## MgTaRu2 (space group Fm-3m, No. 225)
DFT (PBEsol) results
elastic constant C44: 99.09 GPa
ν_VRH: 0.304
longitudinal wave velocity of the polycrystalline aggregate: 5.534 km s⁻¹
S-wave velocity of the polycrystalline material: 2.937 km s⁻¹
elastic Debye temperature θD: 397.6 K

## La4GeAsTe2 (space group P2/m, No. 10), ε_biax = +1% in the (010) plane
r2SCAN meta-GGA results
longest Te–neighbour distance in the first coordination sphere: 3.362 Å
strain perpendicular to the (010) plane: -0.696 %

## TaWMo2S8 (space group P3m1, No. 156)
DFT-LDA results
electronic density of states near the Fermi level (within about 0.4 eV): 0.186 states/eV per atom

## Hg4Zn3Te7 (space group R3m, No. 160), R3m configuration, 14% heteroatomic pairs
N12 results
remark: doubtful: it includes the strain energy of another functional's geometry
energy measured from that of the R3m ordering with an unlike-pair fraction of 29%: -0.001 meV/atom